Calculated properties

| compound | space group | system | theory | ionization potential (IP) [eV] |
|---|---|---|---|---|
| (111)-oriented cubic PdRb₂I₆ surface | Fm3̄m, no. 225 | 19.1 Å film | r2SCAN | 5.69 |